First-principles data

- FMoO4Tm (C2/m, #12), O_{F} defect, in the growth that favours it most: r²SCAN with HSE06 band edges (remark: further charges may be stable) formation energy in the 0 charge state with the Fermi level at the valence band maximum 1.95 eV, formation energy in the -1 charge state with the Fermi level at the valence band maximum 4.88 eV